When the (211) surface of Cu₂O₄Tl [I4₁/a, #88] is calculated with r2SCAN+U+rVV10, the ionization potential is 6.2 eV. When the (001) surface of RbW2O6F [C2] is calculated with r2SCAN+rVV10, the ionization potential is 7.2 eV. When the (010) surface of CsLaTe₃Zn [Cmcm, #63] is calculated with r2SCAN+rVV10, the ionization potential is 3.4 eV. We ran r2SCAN+U on the (0001) surface of HfVO3 [R-3] and found that its ionization potential is 3.5 eV. When the (11-1) surface of B₂O₇Sn₂ [C2/m, #12] is calculated with r2SCAN meta-GGA, the ionization potential is 7.7 eV. When the (110) surface of Ag₅BiF₈ [I-4m2, #119] is calculated with r2SCAN meta-GGA, the ionization potential is 5.9 eV. We ran r2SCAN+U on the (111) surface of AlO₄W [P2₁/c, #14] and found that its ionization potential is 6.0 eV. We ran r2SCAN meta-GGA on the (10-14) surface of KLuO₂ [R-3m, #166] and found that its ionization potential is 3.8 eV. We ran r2SCAN meta-GGA on the (010) surface of AgHfO₄Sc [Pmc2₁, #26] and found that its ionization potential is 6.1 eV. When the (010) surface of AlLiO₄Si [Pnma, #62] is calculated with r2SCAN meta-GGA, the ionization potential is 6.7 eV. We ran r2SCAN meta-GGA on the (0001) surface of LiLuO₂ [R-3m, #166] and found that its ionization potential is 4.2 eV. When the (01-12) surface of Pb₂RaSe₂Te [P-3m1, #164] is calculated with r2SCAN+rVV10, the ionization potential is 4.5 eV. We ran r2SCAN meta-GGA on the (0001) surface of ilmenite NaSbO3 [R-3] and found that its ionization potential is 5.6 eV. We ran r2SCAN+U+rVV10 on the (0001) surface of MoO₆Ta₂ [P-31m, #162] and found that its ionization potential is 4.1 eV. When the (001) surface of Cu(NO3)2 [P41212] is calculated with r2SCAN+U+rVV10, the ionization potential is 8.2 eV. When the (110) surface of CoCrO₄Sc [Imma, #74] is calculated with r2SCAN meta-GGA, the ionization potential is 3.9 eV.